Calculated properties

Cd1 Ga4 O7 in C2/c by r²SCAN -> r2SCAN-BTE κ_l ∥ a at 300 K 4.78 W/m·K, κ_lat,b (300 K, BTE, r2SCAN) 4.26 W/m·K, κ_ph ∥ c (300 K, BTE, r2SCAN) 6.67 W/m·K, Λ at κ_cum/κ_L = 0.5 (r2SCAN phonon BTE, 300 K) 39.4 nm, direction-averaged phonon thermal conductivity of the isotopically pure crystal at 300 K from the Boltzmann transport equation with r2SCAN 5.37 W/m·K, 4-phonon to total scattering rate ratio for heat-carrying modes (phonon BTE, r2SCAN, 300 K) 11.4 %